Computed values

- NbMo5 (space group C2/m), W substituting for Nb, 1 in 6: TM average DOS within approximately ±0.4 eV of the Fermi level 0.567 states/eV per atom
- Pb3CdSnTe5 (space group #8), (010) surface plane, 9.0 Å slab: HISS (remark: doubtful: it includes the strain energy of another functional's geometry) E_surf 0.2 J m⁻²
- CuNiIrS4 (space group #74), Nb_Ir, 1 in every 4 substituted: vdW-DF-C09 average DOS within approximately ±0.4 eV of the Fermi level 0.429 states/eV per atom
- Au5Zn4Ge (space group #123): r2SCAN volume 16 Å^3/atom
- L12 TiIr3 (space group #221), vanadium replacing Ti, 1 in every 8 substituted: r2SCAN substitutional energy 0.9 eV
- Be2Zn2Te3S (space group #8): HSE06 calculated E_g 2.0 eV
- Rb2Mn3O4 (space group #2): PBEsol+U (remark: not the ground state) calculated occupied-unoccupied gap 0.135 eV
- Zr6Zn5In (space group #71), (001) surface plane, 6.5 Å slab: PBEsol average DOS within approximately ±0.2 eV of the Fermi level 1.004 states/eV per atom
- Rh2PdSn (space group #139), (100) surface plane, 8.1 Å slab: mBEEF average DOS within approximately ±0.2 eV of the Fermi level 1.075 states/eV per atom
- MnPt2Zn8 (space group #71), (010) surface plane, 10.5 Å slab: HISS (remark: not the ground state) calculated E_g 0.0 eV
- Y2CuGa (space group Fm-3m), (110) surface, 4.9 Å film: optB88-vdW average DOS within approximately ±0.2 eV of the Fermi level 0.971 states/eV per atom
- WAl3 (space group #25): r2SCAN+SOC average DOS within approximately ±0.4 eV of the Fermi level 0.317 states/eV per atom
- La2Au3ZnGa4 (space group #115), In_Ga (site 1 of 3), 1 in every 16 substituted: PBEsol substitutional energy 0.4 eV
- YPd3Au4 (space group #71), (100) surface plane, 4.0 Å slab: PET-OMat-S (machine-learned potential) E_surf 1.2 J m⁻²
- EuFe2Si2 (space group #139), (101) surface plane, 7.3 Å slab: HSE06 calculated E_g 0.0 eV
- ScTa5Nb10C8 (space group #156), middle pair: r2SCAN (remark: doubtful) E(pair) − E(isolated defects) 0.041 eV
- BaPdSi (space group #198): MACE-MPA-0 (machine-learned potential) heat of formation -0.7 eV/atom
- NbW3Te8, two-dimensional crystal: r2SCAN workfunction 4.9 eV
- α-NdB3O6: mBEEF max. atomic spin moment m_s 2.702 μB
- Pb8Bi4I3Br (space group R-3m): PBEsol heat of formation -0.3 eV/atom
- TaW5Mo4 (space group #123), (110) surface plane, 8.9 Å slab: PBEsol average DOS within approximately ±0.2 eV of the Fermi level 0.802 states/eV per atom
- Hf3ZrO8 (space group #38), V_O[0] (site 5 of 6), 24 atoms per supercell, pure elements as reference: r2SCAN defect formation enthalpy ΔH_f 6.5 eV
- Ruddlesden-Popper Ba2SnO4 (space group #139), Cd_Sn, 1 in every 5 substituted: r2SCAN calculated widest gap in the density of states around E_F 2.888 eV, calculated occupied-unoccupied gap 0.041 eV
- Cd2SnBr6 (space group #12), V_Sn[0], 36 atoms per supercell, pure elements as reference: r2SCAN+D3(BJ) defect formation enthalpy ΔH_f 1.7 eV
- LaZnGa3 (space group I4mm), Al substituting for Ga (5-fold site), 1 in 15: r2SCAN+SOC average DOS within approximately ±0.4 eV of the Fermi level 0.248 states/eV per atom
- ScNbO4 (space group #15): PBEsol (remark: without LO-TO splitting) highest optical phonon frequency at Γ 794 cm⁻¹
- LiFeHfTiO6 (space group R3): r2SCAN c44 49.69 GPa, max. atomic spin moment m_s 4.003 μB, alloy formation enthalpy from the R3 parent compounds LiFeTi2O6 and LiFeHf2O6 2.694 meV per atom, Poisson's ratio (Voigt–Reuss–Hill average) 0.311, polycrystalline longitudinal sound velocity 6.252 km/s, transverse elastic wave velocity in the polycrystal 3.276 km/s
- Ti3GeO8 (space group #3), V_O[0] (site 2 of 4), 24 atoms per supercell, pure elements as reference: MACE-MPA-0 (machine-learned potential) defect formation enthalpy ΔH_f 4.4 eV
- HfZrSi2Se8 (space group #82): PBEsol calculated E_g 0.0 eV
- Co2CuAl3 (space group #123), (101) surface plane, 8.1 Å slab: r2SCAN (remark: doubtful: the cells may be in different spin or electronic states, so their differences needn't come from the stated change) magnetic moment per atom 0.3 μ_B/atom
- Ti4NbNi3Ge4 (space group #6), Au_Ni (3-fold site), 1 in every 6 substituted: r2SCAN substitutional energy 0.6 eV
- LaCoN3 (space group #12), (010) surface plane, 8.0 Å slab: HISS calculated E_g 1.5 eV